Calculated properties

r²SCAN predicts that Ag2HgGeS2Te2 (110) (Fmm2) (t_film = 9.0 Å) (remark: doubtful: the cells may differ in a second way, such as a distortion that only some of them made, so their differences needn't come from the stated change) has a surface formation energy of 0.3 J m-2.

GGA-PBEsol predicts that VNbO4 (Cmm2) has a volume per atom of 11 Å3/atom.